Simulation summary

Q: What does DFT (r2SCAN) give for trigonal Pb3Hg5S8 (P3m1, trigonal)?
A: The directionally averaged hole effective mass (harmonic mean) is 0.228 m0.

Task: estimate the HSE06+D3 result for triclinic H2InCl5 (P1, triclinic) (remark: doubtful).
Answer: directionally averaged hole effective mass (harmonic mean) 2.564 m0

Task: estimate the WC result for tetragonal BaLuTe2Br (P4/mmm, tetragonal).
Answer: directionally averaged hole effective mass (harmonic mean) 0.333 m0, Hill shear modulus 21.77 GPa, Hill-averaged Young's modulus 55.70 GPa, C11 88.20 GPa and C12 21.04 GPa

Task: estimate the vdW-DF2 result for rhombohedral Al6N5Sb (R3, rhombohedral).
Answer: directionally averaged hole effective mass (harmonic mean) 0.649 m0, Hill shear modulus 75.25 GPa, Hill-averaged Young's modulus 187.2 GPa, C11 234.1 GPa and C12 78.20 GPa

Q: What does TASK give for tetragonal ordered InP0.875Sb0.125 (P-4m2, tetragonal)?
A: The directionally averaged hole effective mass (harmonic mean) is 0.201 m0.

Task: estimate the r2SCAN+D4 result for triclinic C9H5N (P-1, triclinic).
Answer: directionally averaged hole effective mass (harmonic mean) 3.284 m0

Task: estimate the PBEsol+D3 result for monoclinic Ag2ZnSiS4 (Pc, monoclinic).
Answer: directionally averaged hole effective mass (harmonic mean) 0.899 m0

Task: estimate the DFT (r2SCAN) result for double perovskite Sr2AlNbO6 (+2.25% equibiaxial strain in (111), other strain components zero) (remark: doubtful: the result may have an error that comes from the set-up or the analysis).
Answer: directionally averaged hole effective mass (harmonic mean) 1.285 m0

Task: estimate the DFT (LDA) result for C10H6B2F4N4 (C2/m) (at 2 GPa) (remark: doubtful).
Answer: directionally averaged hole effective mass (harmonic mean) 2.228 m0

Task: estimate the r2SCAN+D3(BJ) result for Ag2TiCl6 (R-3).
Answer: directionally averaged hole effective mass (harmonic mean) 1.978 m0, Hill shear modulus 8.51 GPa, Hill-averaged Young's modulus 23.11 GPa, C11 38.81 GPa and C12 25.37 GPa

Task: estimate the DFT-PBEsol result for trigonal ScInAlN3 (P3m1, trigonal) (uniaxially strained by +1.2% along [0001]).
Answer: directionally averaged hole effective mass (harmonic mean) 0.511 m0, strain energy 0.795 meV atom⁻¹ and σ_uniaxial (tensile > 0) 1.707 GPa

Task: estimate the DFT (LDA) result for tetragonal Sn2ZrPbO6 (P4mm, tetragonal).
Answer: directionally averaged hole effective mass (harmonic mean) 0.786 m0

Task: estimate the DFT-PBEsol result for monoclinic Mg2HfO4 (C2/m, monoclinic).
Answer: directionally averaged hole effective mass (harmonic mean) 0.861 m0 and median ħω of optical transitions 9.089 eV

Task: estimate the r2SCAN+D3(BJ) result for trigonal BeTe (P-3m1, trigonal).
Answer: directionally averaged hole effective mass (harmonic mean) 0.364 m0

Task: estimate the DFT-PBEsol result for tetragonal HgAl2Po4 (I-4, tetragonal) (remark: doubtful: the gap is so narrow that the bands may be inverted).
Answer: directionally averaged hole effective mass (harmonic mean) 0.051 m0

Q: What does TASK give for trigonal Ba2CaTe3 (P-3m1, trigonal)?
A: The directionally averaged hole effective mass (harmonic mean) is 0.492 m0.

Task: estimate the DFT (r2SCAN) result for K3Na6SbAs2O12 (I222) (remark: doubtful).
Answer: directionally averaged hole effective mass (harmonic mean) 6.989 m0

Task: estimate the DFT (r2SCAN) result for Pb4Zn2N2AsP (Pm) (remark: doubtful: the gap is so narrow that the bands may be inverted).
Answer: directionally averaged hole effective mass (harmonic mean) 0.668 m0

Q: What does DFT-PBEsol give for tetragonal Al7PSb6 (I-4m2, tetragonal)?
A: The directionally averaged hole effective mass (harmonic mean) is 0.190 m0, the Hill shear modulus is 30.20 GPa, the Hill-averaged Young's modulus is 77.05 GPa, the C11 is 103.8 GPa and the C12 is 25.71 GPa.

Task: estimate the vdW-DF-cx result for rhombohedral SrAsH (R3m, rhombohedral) (biaxially strained by +1.5% in the (0001) plane).
Answer: directionally averaged hole effective mass (harmonic mean) 0.233 m0, strain energy 2.244 meV atom⁻¹ and average in-plane stress (σxx + σyy)/2 (tensile > 0) 1.083 GPa

Q: What does OFR2 give for tetragonal Tl2TeCl4Br2 (I4/mmm, tetragonal)?
A: The directionally averaged hole effective mass (harmonic mean) is 2.176 m0.

Task: estimate the SCAN+rVV10 result for C18H12 (C2/c) (at 0.5 GPa).
Answer: directionally averaged hole effective mass (harmonic mean) 1.853 m0

Task: estimate the r2SCAN-L result for MgSnN2O8 (C2/m) (remark: doubtful).
Answer: directionally averaged hole effective mass (harmonic mean) 2.016 m0

Task: estimate the DFT (LDA) result for tetragonal K2Ba2SbBi (P4mm, tetragonal) (remark: doubtful).
Answer: directionally averaged hole effective mass (harmonic mean) 0.815 m0

Task: estimate the DFT (r2SCAN) result for CS14 (R-3m) (+3% biaxial strain in the (0001) plane).
Answer: directionally averaged hole effective mass (harmonic mean) 3.109 m0

Task: estimate the DFT (r2SCAN) result for YScCu2O4 (P-3m1) (-3.6% biaxial strain in the (0001) plane) (remark: doubtful).
Answer: directionally averaged hole effective mass (harmonic mean) 1.516 m0

Task: estimate the hybrid DFT (HSE06) result for Mg6SnO8 (Fm-3m) (-1.5% biaxial strain in the (001) plane) (remark: doubtful).
Answer: directionally averaged hole effective mass (harmonic mean) 1.453 m0

Task: estimate the BEEF-vdW result for tetragonal LuNbO4 (I41/a, tetragonal) (cell parameters taken from LuBiO4).
Answer: directionally averaged hole effective mass (harmonic mean) 2.558 m0

Q: What does DFT (LDA) give for monoclinic Mg6SSe2Te3 (Pm, monoclinic)?
A: The directionally averaged hole effective mass (harmonic mean) is 0.632 m0.

Task: estimate the DFT (LDA) result for monoclinic MgGe2I6 (C2/m, monoclinic).
Answer: directionally averaged hole effective mass (harmonic mean) 0.900 m0

Q: What does PBEsol+D3(BJ) give for CsZnP (P-6m2) (-1.6% uniaxial strain along [1-100])?
A: The directionally averaged hole effective mass (harmonic mean) is 0.264 m0, the strain energy is 2.062 meV atom⁻¹ and the σ_uniaxial (tensile > 0) is -1.563 GPa.

Q: What does DFT-PBEsol give for monoclinic GaNbO4 (C2/m, monoclinic) (remark: doubtful)?
A: The directionally averaged hole effective mass (harmonic mean) is 2.387 m0.